First-principles data

crystal, symmetry, case, theory, ionisation energy [eV]
orthorhombic BeCdSe2, "Pmn2_1, orthorhombic", "(100)-oriented surface, 5.8 Å film", GGA-PBEsol, 5.94